Computed values

According to scalar-relativistic r²SCAN, the Ga + Hg system (two neutral atoms in free space) (lowest-energy state found, separate α and β spatial orbitals) has a difference between the numbers of majority- and minority-spin electrons at 2.4 Å of 1 and a difference between the numbers of majority- and minority-spin electrons at 2.6 Å of 1.

According to scalar-relativistic CCSD(T), an isolated pair of neutral Mg and Cr atoms (lowest electronic state found, spin-unrestricted) (remark: unlike r2SCAN's) has a difference between the numbers of majority- and minority-spin electrons at 1.3 Å of 6, a difference between the numbers of majority- and minority-spin electrons at 1.4 Å of 6 and a difference between the numbers of majority- and minority-spin electrons at 1.5 Å of 6.

At the scalar-relativistic CCSD(T) level, an isolated pair of neutral Fe and Tc atoms (lowest electronic state found, spin-unrestricted) (remark: unlike r2SCAN's) shows a difference between the numbers of majority- and minority-spin electrons at 1.6 Å of 1.

At the scalar-relativistic CCSD(T) level, the Mg + Tc system (two neutral atoms in free space) (lowest-energy state found, separate α and β spatial orbitals) (remark: less sure, as one determinant describes the pair poorly; unlike r2SCAN's) shows a difference between the numbers of majority- and minority-spin electrons at 0.7 Å of 3.

At the scalar-relativistic r²SCAN level, the Te + Hf system (two neutral atoms in free space) (lowest-energy state found, separate α and β spatial orbitals) shows a difference between the numbers of majority- and minority-spin electrons at 0.45 Å of 2, a difference between the numbers of majority- and minority-spin electrons at 0.6 Å of 0.00, a difference between the numbers of majority- and minority-spin electrons at 0.7 Å of 0.00, a difference between the numbers of majority- and minority-spin electrons at 0.8 Å of 0.00, a difference between the numbers of majority- and minority-spin electrons at 0.9 Å of 0.00 and a difference between the numbers of majority- and minority-spin electrons at 1 Å of 0.00.

According to scalar-relativistic Hartree-Fock, the P + Y system (two neutral atoms in free space) (lowest-energy state found, separate α and β spatial orbitals) (remark: unlike r2SCAN's) has a difference between the numbers of majority- and minority-spin electrons at 1.8 Å of 2.

At the scalar-relativistic Hartree-Fock level, an isolated pair of neutral Ge and Au atoms (lowest electronic state found, spin-unrestricted) (remark: unlike r2SCAN's) shows a difference between the numbers of majority- and minority-spin electrons at 1.2 Å of 3, a difference between the numbers of majority- and minority-spin electrons at 1.3 Å of 3 and a difference between the numbers of majority- and minority-spin electrons at 1.4 Å of 3.

At the scalar-relativistic LDA level, the Xe + Os system (two neutral atoms in free space) (lowest-energy state found, separate α and β spatial orbitals) (remark: unlike r2SCAN's) shows a difference between the numbers of majority- and minority-spin electrons at 2.2 Å of 2 and a difference between the numbers of majority- and minority-spin electrons at 2.4 Å of 2.